orthorhombic LaMnGe [Pmmn], spins up-up-down-down by r²SCAN+SOC (remark: doubtful: it includes the strain energy of another functional's geometry) => ΔE vs. the calculation with initially parallel spins -179.4 meV per Mn atom
BaMnNiAs2 [I-4m2], spins up-up-down by BEEF-vdW (remark: doubtful) => ΔE vs. the calculation with initially parallel spins 20.93 meV per Mn atom
orthorhombic TaMnRhPt [Pmmm], spins up-up-down by rMS-RPBEl (remark: doubtful) => ΔE vs. the calculation with initially parallel spins 90.70 meV per Mn atom
hexagonal MnRhAs [P-62m], spins up-up-down by r2SCAN (remark: doubtful) => ΔE vs. the calculation with initially parallel spins 83.40 meV per Mn atom
tetragonal manganese aluminum (MnAl) [P4/mmm], spins 120° spiral by r2SCAN (remark: doubtful) => ΔE vs. the calculation with initially parallel spins 72.68 meV per Mn atom
hexagonal Y3Ni2MnAl3 [P-62m], spins 120° spiral by LDA (remark: doubtful) => ΔE vs. the calculation with initially parallel spins -15.37 meV per Mn atom
tetragonal MnPd5As [P4/mmm], spins up-up-down by r2SCAN (remark: doubtful) => ΔE vs. the calculation with initially parallel spins 56.22 meV per Mn atom
tetragonal MnRu2As [P4/mmm], spins up-up-down by HISS (remark: doubtful) => ΔE vs. the calculation with initially parallel spins -55.89 meV per Mn atom
cubic Mn4Ir3PtSn4 [P-43m], spins up-up-down-down by BLYP (remark: doubtful) => ΔE vs. the calculation with initially parallel spins -73.89 meV per Mn atom
monoclinic MnPdSb4 [P2/m], spins up-down-up-down by HSE06 (remark: doubtful: it includes the strain energy of another functional's geometry) => ΔE vs. the calculation with initially parallel spins -0.683 meV per Mn atom
TaMnIr2 [P4/mmm], spins up-up-down by OFR2 (remark: doubtful) => ΔE vs. the calculation with initially parallel spins 41.01 meV per Mn atom